formula & case & theory & remark & result \\
\hline
amorphous Al2O3 surface with an OH density of 7.2 nm⁻² & reaction [C6H6N]* + W(CO)6 → [C6H6N]W(CO)5* + CO at a full inhibitor layer of aniline (bound by aniline + OH* → C6H6N* + H2O; 4.5 per nm²), less one molecule per cell,, 10 Pa gas pressure, 1.11 nm² cell & transition-state theory on HSE06-D3(BJ)//r2SCAN+rVV10 & not checked against measurements; one patch of a glass that a learned potential made; the slab has a lower form; with estimated vibrations & Arrhenius activation energy of the reaction from the adsorbed state at 250 °C 1.98 eV; log10 of the surface reaction rate constant relative to the adsorbed state, k in s⁻¹, T = 250 °C -6.9; lg(k_rev/s⁻¹), T = 250 °C 4.0; log10 of the reaction probability per surface collision at 250 °C -18.8 \\
bare Ru(0001) surface & reaction HfCp(NMe2)3 → C11H22HfN3* + H* (by C-H scission; HfCp(NMe2)3 = (cyclopentadienyl)tris(dimethylamido)hafnium) at a full inhibitor layer of hexanethiol (bound by HexSH → C6H13S* + ½ H2; 5.7 per nm²), 10 Pa gas pressure, 1.57 nm² cell & transition-state theory on rev-vdW-DF2//r2SCAN+rVV10 & not checked against measurements; from a constrained structure, not a true saddle; the inhibitors move aside, over an unknown barrier; with estimated vibrations & Arrhenius activation energy of the reaction from the adsorbed state at 250 °C 7.95 eV; log10 of the surface reaction rate constant relative to the adsorbed state, k in s⁻¹, T = 250 °C -68.2; log10 of the reaction probability per surface collision at 250 °C -84.5 \\
methylated amorphous SiO2 (a model of SiOCH), with 2.8 Si-CH3 and 1.4 OH per nm² & reaction O-H* + Si3H8 → O-SiH(SiH3)2* + H2, 1.45 nm² cell, gas at 10 Pa & transition-state theory on r2SCAN+rVV10 & this method missed its lab check on sticking probabilities; one patch of a glass that a learned potential made; the slab may have a lower form & Arrhenius activation energy of the reaction from the adsorbed state at 250 °C 1.46 eV; log₁₀ of the Arrhenius prefactor for the surface reaction starting from the adsorbed state, in s⁻¹, at 250 °C 12.0; log10 of the surface reaction rate constant relative to the adsorbed state, k in s⁻¹, T = 250 °C -2.1; lg(k_rev/s⁻¹), T = 250 °C -9.8; log10 of the reaction probability per surface collision at 250 °C -15.3 \\
amorphous HfO2 surface with an OH density of 6.7 nm⁻² & reaction O-H* + HfCl4 → O-HfCl3* + HCl at a full inhibitor layer of hexanethiol (bound by HexSH + OH* → C6H13S* + H2O; 4.2 per nm²), less one molecule per cell,, 10 Pa gas pressure, 1.19 nm² cell & transition-state theory on ωB97M-V//r2SCAN+rVV10 & not checked against measurements; a higher saddle may lie on the way; an unconfirmed saddle; one patch of a glass that a learned potential made; with estimated vibrations & Arrhenius activation energy of the reaction from the adsorbed state at 250 °C 0.97 eV; log10 of the surface reaction rate constant relative to the adsorbed state, k in s⁻¹, T = 250 °C 3.8; lg(k_rev/s⁻¹), T = 250 °C 8.6; log10 of the reaction probability per surface collision at 250 °C 0.0 \\
bare W(110) surface & reaction HfCl4 → HfCl3* + Cl* at a full inhibitor layer of N,N-dimethylaniline (bound by PhNMe2 → C8H10N* + ½ H2; 2.0 per nm²), less one molecule per cell,, 10 Pa gas pressure, 1.48 nm² cell & transition-state theory on optB88-vdW//r2SCAN+rVV10 & not checked against measurements; from a constrained structure, not a true saddle; with estimated vibrations & Arrhenius activation energy of the reaction from the adsorbed state at 250 °C 0.35 eV; log10 of the surface reaction rate constant relative to the adsorbed state, k in s⁻¹, T = 250 °C 9.7; lg(k_rev/s⁻¹), T = 250 °C 12.8; log10(forward TOF / s⁻¹) at 250 °C, without the back reaction 4.1 \\
amorphous Si3N4 with surface densities of 4.3 NH2 and 4.3 NH per nm² & reaction [C2F3O2]* + Ru(tmm)(CO)3 → [C2F3O2]Ru(tmm)(CO)2* + CO (Ru(tmm)(CO)3 = tricarbonyl(trimethylenemethane)ruthenium) at a full inhibitor layer of CF3COOH (bound by CF3COOH + NH2* → C2O2F3* + NH3; 3.4 per nm²), 10 Pa gas pressure, 1.16 nm² cell & transition-state theory on HSE06-D3(BJ)//r2SCAN+rVV10 & not checked against measurements; an unconfirmed saddle; its edge-sharing tetrahedra may be unusually reactive; one patch of a glass that a learned potential made; the slab has a lower form; with estimated vibrations & Arrhenius activation energy of the reaction from the adsorbed state at 250 °C 1.78 eV; log10 of the surface reaction rate constant relative to the adsorbed state, k in s⁻¹, T = 250 °C -3.7; lg(k_rev/s⁻¹), T = 250 °C 11.1; log10 of the reaction probability per surface collision at 250 °C -18.1 \\
amorphous TiO2 surface with an OH density of 4.1 nm⁻² & reaction Mo(CO)6 → Mo(CO)5* + CO, 10 Pa gas pressure, 1.46 nm² cell & transition-state theory on HSE06-D3(BJ)//r2SCAN+rVV10 & r2SCAN+rVV10 missed its lab check on sticking probabilities; one patch of a glass that a learned potential made & Arrhenius activation energy of the reaction from the adsorbed state at 250 °C 1.37 eV; log10 of the surface reaction rate constant relative to the adsorbed state, k in s⁻¹, T = 250 °C -0.5; lg(k_rev/s⁻¹), T = 250 °C 6.3; log10 of the reaction probability per surface collision at 250 °C -9.5 \\
OH-terminated a-MoO3 (4.1 OH/nm²) as a model for molybdenum native oxide & reaction O-H* + butanal → O-(butanal·H)*, 10 Pa gas pressure, 1.46 nm² cell & transition-state theory on optB88-vdW//r2SCAN+rVV10 & r2SCAN+rVV10 missed its lab check on sticking probabilities; an upper limit; from a constrained structure, not a true saddle; one patch of a glass that a learned potential made; with estimated vibrations & Arrhenius activation energy of the reaction from the adsorbed state at 250 °C 0.54 eV; log10 of the surface reaction rate constant relative to the adsorbed state, k in s⁻¹, T = 250 °C 6.6; lg(k_rev/s⁻¹), T = 250 °C 8.5; log10(forward TOF / s⁻¹) at 250 °C, without the back reaction 3.4 \\
TiN (100), bare & reaction Ru(chd)(CO)3 → Ru(chd)(CO)2* + CO* (Ru(chd)(CO)3 = tricarbonyl(1,3-cyclohexadiene)ruthenium), 10 Pa gas pressure, 1.16 nm² cell & transition-state theory on r2SCAN+rVV10 & this method missed its lab check on sticking probabilities & Arrhenius activation energy of the reaction from the adsorbed state at 250 °C 0.66 eV; log₁₀ of the Arrhenius prefactor for the surface reaction starting from the adsorbed state, in s⁻¹, at 250 °C 13.6; log10 of the surface reaction rate constant relative to the adsorbed state, k in s⁻¹, T = 250 °C 7.3; lg(k_rev/s⁻¹), T = 250 °C 6.1; log10(forward TOF / s⁻¹) at 250 °C, without the back reaction 4.1 \\